Simulation summary

DFT-LDA gives ordered Si0.5Ge0.5O2 in C222_1 (remark: doubtful: it includes the strain energy of another functional's geometry) an excess enthalpy over a mechanical mixture of P41212 SiO2 and P41212 GeO2 of 12.82 meV atom⁻¹.